Calculations on AuNb3 [Pm-3n, cubic] with r²SCAN (remark: In frozen waves, with the same functional and other k-points, the mode nearest to the one at 233 cm⁻¹ lies at 221, so that frequency is doubtful; In frozen waves, with the same functional and other k-points, the mode nearest to the one at 240 cm⁻¹ lies at 221, so that frequency is doubtful) yield a volumetric elastic modulus of 191 GPa.